Simulation summary

Formula; Symmetry; Case; Theory; Result
SnPt2S3Se3; P3m1; +1.5% uniaxial strain parallel to [11-20]; r²SCAN+D3(BJ); "energy relative to the unstrained structure 2.103 meV per atom; applied uniaxial stress (σ > 0 for tension) 2.098 GPa"
In4TeSeS2; R3m; +3.38% [1-100]/[0001] shear strain; PBE+D3(BJ); "energy relative to the unstrained structure 1.039 meV per atom; τ 0.323 GPa"